Calculated properties

Compound; Symmetry; Method; Hole mass (along b) [m_e]; Hole mass (along c) [m_e]; Hole mass (normal to the bc plane) [m_e]
monoclinic PtS2Cl2; C2/m; r²SCAN+rVV10; 0.34; 0.55; 24